When P for Si in plane 3 (site 4, with 4 Si as neighbours) at a contact of amorphous Co0.50Si0.50 on Si, sample 2 is calculated with HSE06 with spin–orbit coupling, the E_seg relative to the bulk is -0.794 eV and the electron barrier height shift is -0.728 eV.
When phosphorus substituted for silicon at site 5 (next to 1 Ti and 4 Si) in atomic layer 1 of wide sample 6 of an amorphous Ti0.50Si0.50 contact on silicon is calculated with HSE06 with spin–orbit coupling, the E_seg relative to the bulk is -0.575 eV and the electron barrier height shift is -0.0637 eV.
When the B-for-Si substitution at plane 5, site 4 (4-fold coordinated by Si) in a-Ti0.50Si0.50-on-Si contact sample 1 is calculated with PET-MAD (a learned potential, unrelaxed), the E_seg relative to the bulk is -0.0304 eV.
We ran r²SCAN (our DFT code, unrelaxed, spin orbit: False) on the indium dopant replacing germanium at site 3 of atomic plane 2 (coordinated by 2 Ge and 2 Si) at the interface between Si0.5Ge0.5 and amorphous Ti0.50(Si,Ge)0.50, sample 19 and found that its E_seg relative to the bulk is -0.708 eV and its electron barrier height shift is 0.310 eV.
We ran r²SCAN (VASP, unrelaxed) on the Sb_Si defect coordinated to 2 Ti and 2 Si at site 2 in plane 1 of Si/a-Ti0.50Si0.50 junction sample 10 and found that its E_seg relative to the bulk is -1.58 eV and its electron barrier height shift is -0.253 eV.
When In for Si in plane 2 (site 4, with 4 Si as neighbours) at a contact of amorphous Ti0.50Si0.50 on Si, sample 24 is calculated with PET-MAD (a learned potential, unrelaxed), the E_seg relative to the bulk is -0.251 eV.
When Al for Si in plane 2 (site 2, with 2 Ge and 2 Si as neighbours) at a contact of amorphous Ti0.50(Si,Ge)0.50 on Si0.5Ge0.5, sample 3 is calculated with PET-MAD (a learned potential, unrelaxed), the E_seg relative to the bulk is -0.17 eV.
We ran PET-MAD (a learned potential, unrelaxed) on Sn in a void of the film (site 1, with 1 Ti and 8 Si as neighbours) at a contact of amorphous Ti0.50Si0.50 on Si, sample 1 and found that its E_seg relative to the bulk is 2.26 eV.